DFT results

CaCd3 (P63/mmc) by DFT-r2SCAN → V/N 24.2 Å^3/atom
HgCdTi2O6 (No. 31) by DFT-r2SCAN → V/N 11.2 Å^3/atom
Li2WO3(TeO3) (P31c) by DFT-HSE06 → calculated E_g^dir 4.57 eV
Zr3Pd4As4 (No. 121) by r²SCAN+rVV10 → theoretical density 7.52 g/cm^3, E_compound − E_competing phases 141 meV/atom, atomization energy per atom 5.16 eV/atom
Pb2CdAuO6 (No. 65), wavelength: 633, thickness: 200 by PBEsol, for the best-conducting or the mean polarisation → first plasmon energy E_p (best-conducting or mean polarisation) 1.29 eV, photon energy at which the imaginary part of the interband dielectric function reaches 1 (highest-conductivity polarization or polarization average) 0.33 eV
MgZrBr4Cl2 (C2) by r²SCAN+rVV10 → theoretical density 3.63 g/cm^3, E_compound − E_competing phases 9 meV/atom, atomization energy per atom 3.86 eV/atom
Ca(BF4)F (C2/c) by r²SCAN, of the electrons alone, at long wavelengths → optical birefringence 0.038, refraction index 1.344
AuGa8 (No. 139), wavelength: 633, thickness: 10 by DFT-PBEsol → average 700–1350 nm optical absorption per particle volume for a small spherical nanoparticle in water 0.8 μm² per μm³, mean imaginary relative permittivity ε″ due to interband transitions in the 800–2500 nm range 106.6
NbMoCN (No. 156) by DFT-r2SCAN → magnetic moment 0.00 μB/atom
NiAs-type titanium monoarsenide by DFT-PBEsol → phonon contribution to the resistivity at T = 300 K along the best-conducting axis 24.83 micro-ohm cm, ρ_max/ρ_min over crystal directions 2.02, phonon-limited electrical resistivity at 77 K from the Ziman formula 4.89 micro-ohm cm, temperature coefficient of the phonon-limited resistivity at 300 K 0.38 % per K, Drude relaxation time at 300 K 11.1 fs, DFT-PBEsol intraband plasma frequency 3.43 eV
platinum monogermanide (PtGe) (No. 194) by PBEsol, harmonic → PBEsol frequency of the lowest zone-center optical mode (imaginary given as negative) 51 cm⁻¹, ω_max(Γ) (PBEsol, no NAC) 208 cm⁻¹, min ω_ph(q) over cell-doubling q (PBEsol, < 0 if imaginary) -38 cm⁻¹, most negative imaginary-mode wavenumber calculated with the PBEsol functional (0 if none) -38 cm⁻¹, maximum phonon frequency (PBEsol) 229 cm⁻¹
LiB2O3F (R3) by DFT-r2SCAN → V/N 11.1 Å^3/atom
Bi2Te (No. 164) by r²SCAN+D4 → enthalpy of formation -0.15 eV/atom
BaMg2SnGe (No. 129) by r²SCAN+rVV10 → magnetic moment 0.00 μB/atom
Tl3SCl (C2/m) by r²SCAN's bands fitted to HSE06's (with spin-orbit coupling) → E_g of the adopted band structure in HSE06 with spin-orbit interaction 0.62 eV
Y2OsSi2 (No. 12) by DFT-r2SCAN → transport spin polarization (negative if minority spins dominate) 32 %, minimum directional plasma frequency 1.64 eV, plasma frequency maximized over polarization directions 2.32 eV, ρλ 36.7 10⁻¹⁶ Ω m², resistivity times electron mean free path along the axis where the product is smallest 28.1 10⁻¹⁶ Ω m², ρ × λ (worst-case axis) 54.4 10⁻¹⁶ Ω m²
SnP2S6 (No. 43) by r²SCAN+rVV10 → V/N 25.7 Å^3/atom
Hg2NbOF5 (No. 1) by r²SCAN+D4 → theoretical density 6.60 g/cm^3, E_compound − E_competing phases -38 meV/atom
brucite-type zinc dihydroxide by r²SCAN+D4 → enthalpy of formation -1.28 eV/atom [measured: Zn(OH)2 (P212121): formation enthalpy = -642 kJ/mol (298 K)]
Fr2NaAsI6 (No. 225) by DD-RSH-CAM with spin-orbit coupling → calculated energy by which the lowest direct gap exceeds the band gap with the DD-RSH-CAM functional 0.23 eV
CaGa3 (Pm-3m) by DFT-PBEsol → magnetic moment 0.00 μB/atom
GaGe3HTe4 (No. 156) by r²SCAN+D4 → theoretical density 5.46 g/cm^3, E_compound − E_competing phases 78 meV/atom
K2Be(CO3)2 (No. 5) by r²SCAN, of the electrons alone, at long wavelengths → refraction index 1.487, optical birefringence 0.080
CsInSBr2 (No. 26) by r²SCAN+rVV10 → theoretical density 4.25 g/cm^3, E_compound − E_competing phases 60 meV/atom, atomization energy per atom 3.23 eV/atom
Li2UF6 (No. 157) by derived from r²SCAN+U and from harmonic phonons (PBEsol) → harmonic volumetric lattice heat capacity C_V/V at 298 K (PBEsol) 3.27 MJ/(m³·K)
ScHfZr2Ni2 (No. 65) by DFT-r2SCAN → enthalpy of formation -0.29 eV/atom
LuReB2 (No. 62) by DFT-r2SCAN → r.m.s. velocity on the Fermi surface 2.68 10⁵ m/s
NaAgMgTe2 (No. 26) by r²SCAN+rVV10 → magnetic moment 0.00 μB/atom
KCaP (No. 194) by DFT-r2SCAN → enthalpy of formation -0.86 eV/atom
HgBeF4 (No. 88) by DFT-r2SCAN → theoretical density 7.07 g/cm^3, E_compound − E_competing phases 8 meV/atom, atomization energy per atom 3.85 eV/atom
YAlI (P-3m1) by PBEsol with the coupling to phonons → Sommerfeld constant γ 3.17 mJ/(mol K²)
Na5(CN2)2(N3) (No. 2) by r²SCAN+rVV10 → enthalpy of formation -0.43 eV/atom